First-principles data

r²SCAN predicts that trigonal Mn₉AgIr₂N₃ in P3̄m1, #164 (remark: doubtful: it includes the strain energy of another functional's geometry) has a formation energy of -0.39 eV/atom.

r²SCAN gives monoclinic Al₄InP₃Sb₂ in Cm, #8 a formation energy of -0.44 eV/atom.

r2SCAN+D3(BJ) gives monoclinic ZnGeCl₆ in C2, #5 a formation energy of -1.12 eV/atom.

rev-vdW-DF2 predicts that hexagonal aluminum diboride (AlB₂) in P6/mmm, #191 (remark: doubtful: it includes the strain energy of another functional's geometry) has a formation energy of -0.05 eV/atom. As measured, it has a formation enthalpy of -67 kJ/mol (hexagonal).

AM05 predicts that monoclinic ScInAl₂O₆ in Cm, #8 has a formation energy of -2.73 eV/atom.

PBEsol predicts that TiNb2MoN4 in P-3m1 has a formation energy of -1.25 eV/atom.

MACE-MPA-0 (machine-learned potential) predicts that tetragonal SrHfZn₂ in P4/mmm, #123 has a formation energy of -0.10 eV/atom.

MACE-MPA-0+D3(BJ) (machine-learned potential) gives monoclinic zinc metatitanate (ZnTiO₃) in C2/m, #12 a formation energy of -2.50 eV/atom. As measured, ZnTiO3 (R-3) has a formation enthalpy of -309.1 kcal/mol (298 K).

PBEsol gives monoclinic hafnium germanate (HfGeO₄) in P2/c, #13 a formation energy of -2.62 eV/atom.

PBEsol gives Rb4ClF3 in Pm-3m a formation energy of -2.41 eV/atom.

PBE gives PdPtTe2 in P-3m1 (remark: doubtful: it includes the strain energy of another functional's geometry) a formation energy of -0.16 eV/atom.

PBEsol predicts that rutile HfO2 in P42/mnm has a formation energy of -3.61 eV/atom. In experiments on HfO2 (monoclinic, P21/c), the formation enthalpy is -1144.7 kJ/mol (298 K).